Calculated properties

Task: estimate the DFT (r2SCAN) result for NaBaH3 (Pm-3m).
Answer: net magnetic moment 0.00 μB per atom

Task: estimate the r²SCAN+rVV10 result for Cu2InS3 (Cc).
Answer: formation energy -0.53 eV per atom